Calculated properties

Compound; Case; Method; Remark; ¹⁷O quadrupolar coupling constant C_Q [MHz]
amorphous InGaZnO4 of low density (5.53 g/cm³); O atom (bonded to 2 In, 1 Ga and 1 Zn at 1.86 to 2.49 Å), defect-free, quenched sample 1; HSE06 on r²SCAN geometries; "such values missed their lab check; a learned potential made the glass"; 3.84